DFT results

yttrium oxytelluride (100) surface (space group I4/mmm, no. 139), 9.7 Å film; r2SCAN; work function: 3.42 eV